| crystal | space group | case | theory | remark | result |
|---|---|---|---|---|---|
| Ni3Zn3Si | R-3m | - | DFT-PBEsol | doubtful | DOS within ~0.2 eV of E_F 0.495 states/eV per atom |
| Ti4N | Pm-3m | on the lattice of Zr4N | LAK | - | DOS within ~0.2 eV of E_F 0.986 states/eV per atom; spin polarization near E_F -29.41 %; largest local spin magnetic moment μ_spin 1.117 Bohr magnetons |
| MgSnN2 | I-42d | - | DFT-PBEsol | - | K_0 129 GPa |
| TaMoN | P4/nmm | - | DFT-r2SCAN | - | electrical resistivity at 300 K 12.7 μΩ·cm |
| AgLi2PS4 | I-42m | - | DFT-PBEsol | - | electron effective mass 0.59 m_0 |
| Zr2ZnN | C2/m | - | DFT-r2SCAN | - | DOS within ~0.4 eV of E_F 0.440 states/eV per atom; ω_max(Γ) of the simulation cell 506.7 1/cm |
| SrCaRh4Sn4 | Cmmm | - | PET-MAD-S 1.6 (machine-learned potential) | - | v_t (polycrystal) 2.020 km/s; Debye temperature (elastic) 239.4 K |
| ScRhZn2 | I4/mmm | - | DFT-PBEsol | - | Debye temperature (elastic) 338.1 K |